F on C's site in C (space group Fd-3m) (charge 0, spin 3/2, about C3v symmetry, nucleus: C with 4 C at 1.48 to 1.56 Å, 1.48 Å from the atom with the most spin, mean of 6 alike) was studied in HSE06 (remark: a state with opposed spins is lower; not HSE06's ground state), where its principal ¹³C hyperfine value (smallest in size) equals -8.86 MHz, its principal ¹³C hyperfine value (middle in size) equals -10.0 MHz, its principal ¹³C hyperfine value (largest in size) equals -10.7 MHz and its core-polarization part of the isotropic ¹³C hyperfine coupling equals 1.17 MHz.

Cl on C's site next to interstitial O in 4H-SiC (space group P63mc) (4H polytype, charge 0, spin 1/2, on the quasi-cubic site of C, about Cs symmetry, nucleus: C with 4 Si at 1.85 to 1.89 Å, 1.85 Å from the atom with the most spin, mean of 2 alike) was studied in HSE06, where its principal ¹³C hyperfine value (smallest in size) equals 57.1 MHz, its principal ¹³C hyperfine value (middle in size) equals 57.8 MHz, its principal ¹³C hyperfine value (largest in size) equals 63.2 MHz and its core-polarization part of the isotropic ¹³C hyperfine coupling equals 0.22 MHz.